Computed values

Crystal, Space group, System, Functional, Remark, Result
Mg3PdAl, Pmmn, -, BEEF-vdW, doubtful: it relaxed to a cell whose proportions differ from the given one's by over 8%, density of states within about 0.4 eV of the Fermi energy 0.348 states/eV per atom
HfFeCoGa, F-43m, "Ge substituting for Ga, 1 in 8", HSE06, -, density of states within about 0.4 eV of the Fermi energy 0.522 states/eV per atom
Y8CSe3S4, #166, -, PBEsol, -, density of states within about 0.4 eV of the Fermi energy 0.346 states/eV per atom
CoNiCu3Al5, #99, "v_Cu^0 defect (site 1 of 3), cell size N_atoms = 40", r2SCAN+rVV10, -, density of states within about 0.4 eV of the Fermi energy 0.217 states/eV per atom; spin polarisation in the vicinity of the Fermi level 8.94 %; total magnetization of the cell 2.406 Bohr magnetons; largest on-site spin moment 0.832 Bohr magnetons